Calculated properties

* monoclinic Ag2HgGeTe2Se2 in #5: r2SCAN+rVV10 field gradient Vzz (Te) -39.7 ×10²¹ V/m²
* tetragonal EuMnOsP2 in #119: DFT-r2SCAN field gradient Vzz (Os) 9.27 ×10²¹ V/m², field gradient's asymmetry (Os) 0.33, quadrupole coupling size (Os) 193 MHz, highest NQR line (Os) 98.2 MHz
* monoclinic Ti4IrGa in #12: DFT-r2SCAN field gradient Vzz (Ir) -14.2 ×10²¹ V/m², field gradient's asymmetry (Ir) 0.51, quadrupole coupling size (Ir) 280 MHz, highest NQR line (Ir) 146 MHz
* tetragonal MoPt2Au in #123: DFT-r2SCAN field gradient Vzz (Mo) 0.62 ×10²¹ V/m², quadrupole coupling size (Mo) 0.328 MHz, highest NQR line (Mo) 0.099 MHz, field gradient Vzz (Pt) 3.10 ×10²¹ V/m², field gradient's asymmetry (Pt) 0.00
* orthorhombic SnIrO4 in #65: DFT-r2SCAN field gradient Vzz (Ir) -15.1 ×10²¹ V/m², field gradient's asymmetry (Ir) 0.13, quadrupole coupling size (Ir) 298 MHz, highest NQR line (Ir) 149 MHz
* trigonal YMgIr2Ga2 in #164: DFT-r2SCAN field gradient Vzz (Ir) 12.1 ×10²¹ V/m², field gradient's asymmetry (Ir) 0.00, quadrupole coupling size (Ir) 238 MHz, highest NQR line (Ir) 119 MHz
* PdPtSb4 in P21/c: DFT-r2SCAN field gradient Vzz (Pt) -6.22 ×10²¹ V/m², field gradient's asymmetry (Pt) 0.28
* LaPtAuAl5 in Imm2: DFT-r2SCAN field gradient Vzz (Au) -2.81 ×10²¹ V/m², field gradient's asymmetry (Au) 0.18, quadrupole coupling size (Au) 37.2 MHz, highest NQR line (Au) 18.7 MHz
* monoclinic CsRbAuSb in #11: r2SCAN+rVV10 field gradient Vzz (Au) -51.9 ×10²¹ V/m², field gradient's asymmetry (Au) 0.13, quadrupole coupling size (Au) 686 MHz, highest NQR line (Au) 344 MHz
* orthorhombic TbPtGa in #62: DFT-r2SCAN field gradient Vzz (Pt) 28.8 ×10²¹ V/m², field gradient's asymmetry (Pt) 0.31
* tetragonal NiPd6In in #123: DFT-r2SCAN field gradient Vzz (Ni) 1.28 ×10²¹ V/m², field gradient's asymmetry (Ni) 0.23, quadrupole coupling size (Ni) 5.00 MHz, highest NQR line (Ni) 2.52 MHz, field gradient Vzz (In) 1.15 ×10²¹ V/m², field gradient's asymmetry (In) 0.42
* rhombohedral Rb2Pd2Hg in #166: r2SCAN+rVV10 field gradient Vzz (Rb) -2.90 ×10²¹ V/m², field gradient's asymmetry (Rb) 0.00, quadrupole coupling size (Rb) 9.36 MHz, highest NQR line (Rb) 4.68 MHz, field gradient Vzz (Pd) 6.79 ×10²¹ V/m², field gradient's asymmetry (Pd) 0.00
* Sr2CaIrO6 in P21/c: DFT-r2SCAN field gradient Vzz (Ir) -1.60 ×10²¹ V/m², field gradient's asymmetry (Ir) 0.88, quadrupole coupling size (Ir) 31.6 MHz, highest NQR line (Ir) 17.7 MHz
* La4Au2N in I4/mmm: DFT-r2SCAN field gradient Vzz (Au) 38.8 ×10²¹ V/m², field gradient's asymmetry (Au) 0.00, quadrupole coupling size (Au) 514 MHz, highest NQR line (Au) 257 MHz
* trigonal AuSb2 in #164: r2SCAN+rVV10 field gradient Vzz (Au) 4.03 ×10²¹ V/m², field gradient's asymmetry (Au) 0.00, quadrupole coupling size (Au) 53.2 MHz, highest NQR line (Au) 26.6 MHz
* Ag9Au2Sn in P4/mmm: DFT-r2SCAN field gradient Vzz (Au) 1.54 ×10²¹ V/m², field gradient's asymmetry (Au) 0.00, quadrupole coupling size (Au) 20.3 MHz, highest NQR line (Au) 10.2 MHz
* orthorhombic NiRu2Pt in #51: DFT-r2SCAN field gradient Vzz (Pt) 3.67 ×10²¹ V/m², field gradient's asymmetry (Pt) 0.05
* tetragonal Ti2Ni2Ir2ZnAl in #115: DFT-r2SCAN field gradient Vzz (Ir) -1.49 ×10²¹ V/m², field gradient's asymmetry (Ir) 0.10
* BaAuGe in P213: DFT-r2SCAN field gradient Vzz (Au) 38.3 ×10²¹ V/m², field gradient's asymmetry (Au) 0.00
* Ac2IrTe in R-3m: r2SCAN+rVV10 field gradient Vzz (Ir) -9.37 ×10²¹ V/m², field gradient's asymmetry (Ir) 0.00, quadrupole coupling size (Ir) 185 MHz, highest NQR line (Ir) 92.5 MHz
* monoclinic Ca8Ir2Zn in #8: DFT-r2SCAN field gradient Vzz (Ir) -7.23 ×10²¹ V/m², field gradient's asymmetry (Ir) 0.28, quadrupole coupling size (Ir) 143 MHz, highest NQR line (Ir) 72.2 MHz
* tetragonal Sc2ZrPt2 in #127: DFT-r2SCAN field gradient Vzz (Pt) -17.5 ×10²¹ V/m², field gradient's asymmetry (Pt) 0.31
* monoclinic Mg8IrBi2 in #12: DFT-r2SCAN field gradient Vzz (Ir) 7.23 ×10²¹ V/m², field gradient's asymmetry (Ir) 0.45, quadrupole coupling size (Ir) 143 MHz, highest NQR line (Ir) 73.7 MHz, field gradient's asymmetry (Bi) 0.14
* orthorhombic Hf2Pd5Pt in #55: DFT-r2SCAN field gradient Vzz (Hf) 2.03 ×10²¹ V/m², field gradient's asymmetry (Hf) 0.19, quadrupole coupling size (Hf) 165 MHz, highest NQR line (Hf) 35.2 MHz, field gradient Vzz (Pt) -16.5 ×10²¹ V/m², field gradient's asymmetry (Pt) 0.13
* orthorhombic Ba4Ga3Si in #25: DFT-r2SCAN field gradient Vzz (Si) -2.78 ×10²¹ V/m², field gradient's asymmetry (Si) 0.90
* orthorhombic LaAgAu in #51: DFT-r2SCAN field gradient Vzz (Au) 33.7 ×10²¹ V/m², field gradient's asymmetry (Au) 0.04, quadrupole coupling size (Au) 445 MHz, highest NQR line (Au) 223 MHz
* tetragonal Ti2Mn2RhIrGa2 in #115: DFT-r2SCAN field gradient Vzz (Ir) -1.25 ×10²¹ V/m², field gradient's asymmetry (Ir) 0.00, quadrupole coupling size (Ir) 24.6 MHz, highest NQR line (Ir) 12.3 MHz
* hexagonal Y3Ir2PtZn3 in #189: DFT-r2SCAN field gradient Vzz (Ir) 23.6 ×10²¹ V/m², field gradient's asymmetry (Ir) 0.00, quadrupole coupling size (Ir) 467 MHz, highest NQR line (Ir) 233 MHz
* hexagonal Zr3RhIr2Ga3 in #189: DFT-r2SCAN field gradient Vzz (Ir) 41.1 ×10²¹ V/m², field gradient's asymmetry (Ir) 0.00, quadrupole coupling size (Ir) 810 MHz, highest NQR line (Ir) 405 MHz
* monoclinic TaPtTe2 in #14: r2SCAN+rVV10 field gradient Vzz (Pt) 22.5 ×10²¹ V/m², field gradient's asymmetry (Pt) 0.36
* AuIrS2 in P63/mmc: DFT-r2SCAN field gradient Vzz (Au) -49.6 ×10²¹ V/m², field gradient's asymmetry (Au) 0.00, quadrupole coupling size (Au) 656 MHz, highest NQR line (Au) 328 MHz, field gradient Vzz (Ir) 14.1 ×10²¹ V/m², field gradient's asymmetry (Ir) 0.00
* C15H10Br2ClHgN3O in P-1: r2SCAN+rVV10 field gradient Vzz (Hg) -45.8 ×10²¹ V/m², field gradient's asymmetry (Hg) 0.71, quadrupole coupling size (Hg) 429 MHz, highest NQR line (Hg) 232 MHz, field gradient's asymmetry (O) 0.15